1. La<sub>2</sub>Zr<sub>2</sub>Se<sub>7</sub> (space group Fd-3m, No. 227): hybrid DFT (HSE06) formation energy -1.78 eV/atom
2. NaTi<sub>2</sub>O<sub>4</sub> (space group Fd-3m, No. 227): vdW-DF2 formation energy -3.10 eV/atom
3. RuCuCo<sub>2</sub>Al<sub>4</sub> (space group I4/mmm, No. 139): PET-OMat-S (machine-learned potential) formation energy -0.54 eV/atom
4. Fe<sub>4</sub>CuPd<sub>2</sub>Ni (space group P4/mmm, No. 123): MACE-MPA-0 (machine-learned potential) formation energy 0.01 eV/atom
5. RbLiCdSe<sub>2</sub> (space group I-4m2, No. 119): hybrid DFT (HSE06) (remark: doubtful: it includes the strain energy of another functional's geometry) formation energy -1.15 eV/atom
6. LaLuCu<sub>2</sub>O<sub>4</sub> (space group P-3m1, No. 164): SCAN formation energy -2.54 eV/atom
7. WMo<sub>4</sub>Si<sub>3</sub> (space group I4/mcm, No. 140): BEEF-vdW (remark: doubtful: it includes the strain energy of another functional's geometry) formation energy -0.35 eV/atom
8. Hg7Ag2 (space group P-31m): DFT (r2SCAN) formation energy 0.08 eV/atom
9. NiIn<sub>5</sub> (space group I4/mcm, No. 140): DFT (r2SCAN) formation energy -0.06 eV/atom
10. Al<sub>13</sub>C<sub>2</sub> (space group R-3m, No. 166): PET-MAD-S 1.6 (machine-learned potential) formation energy 0.18 eV/atom
11. GaB<sub>4</sub>N<sub>2</sub>P<sub>3</sub> (space group R3m, No. 160): hybrid DFT (HSE06) (remark: doubtful: it includes the strain energy of another functional's geometry) formation energy -0.19 eV/atom
12. LiZrPtIn (space group P4/nmm, No. 129): hybrid DFT (HSE06) (remark: doubtful: it includes the strain energy of another functional's geometry) formation energy -0.76 eV/atom
13. HfZrVS<sub>6</sub> (space group R3, No. 146): MACE-MPA-0 (machine-learned potential) (remark: doubtful: it includes the strain energy of another functional's geometry) formation energy -1.25 eV/atom
14. CaBeSbH (space group P3m1, No. 156): RPA@r2SCAN formation energy -0.65 eV/atom
15. PbHg<sub>3</sub>Te<sub>4</sub> (space group Amm2, No. 38): DFT (r2SCAN) formation energy -0.17 eV/atom
16. Zr<sub>2</sub>TiS<sub>3</sub>Se<sub>3</sub> (space group R3, No. 146): DFT (r2SCAN) (remark: doubtful: it includes the strain energy of another functional's geometry) formation energy -1.58 eV/atom
17. C<sub>8</sub>H<sub>18</sub>N<sub>2</sub>Te<sub>4</sub> (space group C2/m, No. 12): r2SCAN+D3(BJ) formation energy 0.00 eV/atom
18. Mg<sub>2</sub>Ge<sub>2</sub>NSb<sub>3</sub> (space group C2, No. 5): DFT (PBEsol) formation energy -0.11 eV/atom
19. RhFe<sub>7</sub> (space group Fm-3m, No. 225): DFT (r2SCAN) formation energy 0.05 eV/atom
20. ZrPt<sub>2</sub>SSe<sub>5</sub> (space group Cm, No. 8): rev-vdW-DF2 formation energy -0.71 eV/atom
21. Ru<sub>6</sub>CoAg (space group Pm-3, No. 200): GAM (remark: doubtful: it includes the strain energy of another functional's geometry) formation energy 0.57 eV/atom
22. NiAgPd<sub>2</sub>Sn<sub>2</sub> (space group P3m1, No. 156): DFT (r2SCAN) formation energy -0.27 eV/atom
23. Cu<sub>2</sub>MoSe<sub>4</sub> (space group Ama2, No. 40): rev-vdW-DF2 formation energy -0.13 eV/atom
24. ordered YAs<sub>0.5</sub>Sb<sub>0.5</sub> (space group P-6m2, No. 187): DFT (PBEsol) formation energy -1.31 eV/atom